Computed values

crystal & theory & remark & activation barrier with respect to the separately adsorbed reactants [eV] \\
\hline
CH₃NC(CH₂)O + O → CH₃NC(CH)O + OH reaction with all species adsorbed on Ru(10-11) & optB88-vdW//rev-vdW-DF2 & the same calculation in rev-vdW-DF2 missed its lab check & 1.43 \\